Simulation summary

According to rVV10, monoclinic Zr4P2Se3S (space group Pm, No. 6) (-1.5% strain applied along the [100] axis) has a minimum optical phonon frequency ω_min at the Γ point (imaginary modes negative) of 86.04 cm^-1.
At the r2SCAN level, orthorhombic Pb3HgS3Te (space group Pmm2, No. 25) shows a minimum optical phonon frequency ω_min at the Γ point (imaginary modes negative) of -27.27 cm^-1.